{"compound": "(100)-oriented Si slab with a 2×1 reconstruction and every dimer atom singly terminated by H", "system": "one impact of a neutral 50 eV Ar atom, incident at 75° from the normal, on a line that passes 1.98 Å from H 1.4 Å above the top and 1.01 Å from H 1.4 Å above the top, slab at 0 K", "method": "r2SCAN+rVV10 on r2SCAN geometries", "remark": "not checked against measurements; a longer run might end differently; one trajectory, not a mean", "energy of the relaxed post-impact slab and all outgoing species at rest, relative to the initial slab plus the isolated projectile [eV]": 2.49}